Calculated properties

| Crystal | Case | Functional | Remark | Result |
|---|---|---|---|---|
| gaseous Fe(CO)4(PH3) | name: tetracarbonyl(phosphine)iron | ωB97M-V//ωB97X-D3(BJ) | not checked against measurements; the double hybrid and the other functionals disagree | vertical ionization energy 7.74 eV; adiabatic ionization energy 6.77 eV; adiabatic electron affinity (the anion is in loosely held pieces) 0.93 eV |
| gaseous Mo(C6H6)(CO)2 | name: (benzene)dicarbonylmolybdenum | PBE0-D3(BJ)//ωB97X-D3(BJ) | not checked against measurements | vertical ionization energy 7.06 eV; adiabatic ionization energy 6.86 eV; vertical electron affinity 0.99 eV; adiabatic electron affinity 1.23 eV; anion vertical detachment energy 1.43 eV |
| gaseous ZrBr3 | name: zirconium tribromide | ωB97M-V//ωB97X-D3(BJ) | - | vertical ionization energy 7.93 eV |
| gaseous FeI2(CO) | name: carbonyldiiodoiron | ωB97M-V//ωB97X-D3(BJ) | not checked against measurements; unsure, as CCSD(T) disagrees | vertical ionization energy 9.22 eV |
| gaseous 4-ClC6H4NH2 | name: 4-chloroaniline | CCSD(T)//ωB97X-D3(BJ) | - | vertical ionization energy 8.04 eV; adiabatic ionization energy 7.72 eV |
| gaseous RuF3(NH2) | name: amidotrifluororuthenium | ωB97M-V//ωB97X-D3(BJ) | not checked against measurements; a ground state's spin is unsure; spin-contaminated | vertical ionization energy 10.44 eV |
| gaseous SeF2 | name: selenium difluoride | PBE0-D3(BJ)//ωB97X-D3(BJ) | not checked against measurements | vertical ionization energy 9.93 eV; adiabatic ionization energy 9.77 eV; vertical electron affinity 0.30 eV; anion vertical detachment energy 3.21 eV |
| gaseous AlH3(NMe3) | name: trihydrido(trimethylamine)aluminium | CCSD(T)//ωB97X-D3(BJ) | not checked against measurements | vertical ionization energy 9.89 eV; adiabatic ionization energy 8.69 eV |
| gaseous AuMe3 | name: trimethylgold | B2GP-PLYP-D3(BJ)//ωB97X-D3(BJ) | not checked against measurements | vertical ionization energy 8.50 eV; adiabatic ionization energy 8.07 eV; vertical electron affinity 0.86 eV; adiabatic electron affinity 1.19 eV; anion vertical detachment energy 1.49 eV |
| gaseous AlH2(AsH3) | name: (arsine)dihydridoaluminium | B2GP-PLYP-D3(BJ)//ωB97X-D3(BJ) | not checked against measurements | vertical ionization energy 6.66 eV; adiabatic ionization energy 5.85 eV; vertical electron affinity 0.41 eV; adiabatic electron affinity 0.82 eV; anion vertical detachment energy 1.15 eV |
| gaseous GaF2Cl | name: chlorodifluorogallium | B2GP-PLYP-D3(BJ)//ωB97X-D3(BJ) | - | vertical ionization energy 12.84 eV |
| gaseous CuClBr | name: bromochlorocopper | B2GP-PLYP-D3(BJ)//ωB97X-D3(BJ) | - | vertical ionization energy 9.82 eV |
| gaseous GeMe3(OSiMe3) | name: trimethyl(trimethylsiloxy)germane | ωB97M-V//ωB97X-D3(BJ) | not checked against measurements | vertical ionization energy 9.51 eV; adiabatic ionization energy 8.80 eV |
| gaseous Hf(MeCp)(NMe2)2 | name: bis(dimethylamido)(methylcyclopentadienyl)hafnium | PBE0-D3(BJ)//ωB97X-D3(BJ) | not checked against measurements | vertical ionization energy 5.40 eV; adiabatic ionization energy 5.15 eV |
| gaseous As(iPr)Cl2 | name: dichloro(isopropyl)arsine | B2GP-PLYP-D3(BJ)//ωB97X-D3(BJ) | - | vertical ionization energy 9.45 eV |
| gaseous IrFCl3 | name: trichlorofluoroiridium | ωB97M-V//ωB97X-D3(BJ) | not checked against measurements; includes a large, rough spin-orbit shift; spin-contaminated | vertical ionization energy 10.95 eV |
| gaseous V(NMe2)3 | name: tris(dimethylamido)vanadium | B2GP-PLYP-D3(BJ)//ωB97X-D3(BJ) | not checked against measurements; spin-contaminated | vertical ionization energy 6.88 eV; adiabatic ionization energy 5.78 eV |
| gaseous GeMe2(OMe)2 | name: dimethoxydimethylgermane | PBE0-D3(BJ)//ωB97X-D3(BJ) | not checked against measurements | vertical ionization energy 9.39 eV; adiabatic ionization energy 8.85 eV |
| gaseous MoMe2 | name: dimethylmolybdenum | CCSD(T)//ωB97X-D3(BJ) | not checked against measurements | vertical ionization energy 7.55 eV; adiabatic ionization energy 7.49 eV; vertical electron affinity 0.47 eV |
| gaseous NbH | name: niobium monohydride | PBE0-D3(BJ)//ωB97X-D3(BJ) | not checked against measurements | vertical ionization energy 7.15 eV; adiabatic ionization energy 7.14 eV; vertical electron affinity 0.52 eV |
| gaseous N2H4 | name: hydrazine | PBE0-D3(BJ)//ωB97X-D3(BJ) | - | vertical ionization energy 9.96 eV; adiabatic ionization energy 7.72 eV |
| gaseous ZnCl(NH2) | name: amidochlorozinc | B2GP-PLYP-D3(BJ)//ωB97X-D3(BJ) | not checked against measurements | vertical ionization energy 9.78 eV; adiabatic ionization energy 9.37 eV; adiabatic electron affinity 0.40 eV; anion vertical detachment energy 1.59 eV |
| gaseous C2F2 | name: difluoroacetylene | CCSD(T)//ωB97X-D3(BJ) | - | vertical ionization energy 11.46 eV; adiabatic ionization energy 11.13 eV; adiabatic electron affinity 0.61 eV |
| gaseous IF3 | name: iodine trifluoride | ωB97M-V//ωB97X-D3(BJ) | not checked against measurements | vertical ionization energy 11.28 eV; adiabatic ionization energy 11.10 eV; vertical electron affinity 1.34 eV; adiabatic electron affinity 2.69 eV; anion vertical detachment energy 4.05 eV |